Task: estimate the hybrid DFT (HSE06) result for V7Sn (I4/mmm).
Answer: volume 14.0 Å³/atom

Q: What does TASK give for rhombohedral Ba2 Cu1 F1 O2 (R-3m)?
A: The mean electron mass is 1.23 m_e.

Task: estimate the hybrid DFT (HSE06) result for Na4AlGaF10 (C2/m).
Answer: calculated smallest direct gap 8.257 eV and median energy of the optical transitions 18.15 eV

Q: What does RPA@r2SCAN give for Sc2AsSb (P4/mmm) (P2/m order with 67% unlike pairs)?
A: The energy relative to the R-3m order is 52.01 meV/atom.

Task: estimate the DFT (PBEsol) result for trigonal Cu1 Ni2 Sn2 (P3m1) (in the unit cell of Ni2AuSn2).
Answer: calculated band gap 0.00 eV

Task: estimate the DFT (r2SCAN) result for rhombohedral As4 Ga4 In3 P3 (R3m).
Answer: volume 24.1 Å³/atom

Q: What does PET-OMat-S (machine-learned potential) give for monoclinic Cu3 Ni1 Pt2 (C2/m)?
A: The energy of formation is -0.12 eV/atom.

Q: What does GFN1-xTB (tight binding) give for rhombohedral C5 Ge3 Si6 (R3m) (remark: doubtful: it relaxed to a cell whose proportions differ from the given one's by over 8%)?
A: The volume is 14.2 Å³/atom.

Task: estimate the MS2 result for Ca2LuAgTe4 (P2/m) (remark: doubtful: it includes the strain energy of another functional's geometry).
Answer: energy of formation -1.21 eV/atom

Q: What does EV93 give for hexagonal Xe (P6_3/mmc) (P = 3 GPa)?
A: The mean electron mass is 0.35 m_e.

Q: What does DFT (r2SCAN) give for Sc3CrN4 (P2/c)?
A: The net moment is 0.00 μB/atom.

Q: What does DFT (PBEsol) give for CdZn3Te4 (P-4m2)?
A: The elastic constant C33 is 66.78 GPa, the elastic constant C44 is 28.00 GPa, the Poisson's ratio (Hill average) is 0.309, the longitudinal speed of sound in a polycrystal is 3.631 km/s, the transverse speed of sound in a polycrystal is 1.908 km/s and the elastic Debye temperature is 206.2 K.